Simulation summary

| crystal | system | theory | remark | ⁷¹Ga quadrupole coupling constant (C_Q) [MHz] |
|---|---|---|---|---|
| amorphous InGaZnO₄ generated with a cooling rate of 3 K/ps | Ga atom (bonded to 4 O at 1.82 to 1.87 Å), sample 8, generated by quenching, no defect introduced | r²SCAN with semicore states | such values missed their lab check; a learned potential made the glass; the sign means little, as η is near 1 | -15.3 |